First-principles data

Crystal; Symmetry; System; Theory; Remark; Calculated minimum direct energy gap [eV]
Lu2Ge2O7; Fd-3m; on the lattice of Lu2Si2O7; HISS+SOC; -; 7.962
monoclinic ordered Sc0.75Al0.25N; #12; -0.75% biaxial strain parallel to (001); B3LYP; -; 2.930
monoclinic Ag2ZnSiS2Te2; #5; -; vdW-DF-C09; -; 0.759
TeN2; Fd-3m; -; hybrid DFT (HSE06); doubtful; 0.754